Simulation summary

When interstitial Zn near the interface of amorphous SiO2 on amorphous InGaZnO4 (model 2) (0.0 Å into the amorphous InGaZnO4 from interface 1, bonded to 4 O at charge +2) is calculated with r²SCAN (remark: one site in one model; shallow levels aren't counted; includes a wider rearrangement of the stack; the defect moves or rebonds away from this site), the stable charge across the gap of amorphous InGaZnO4 is 2 e.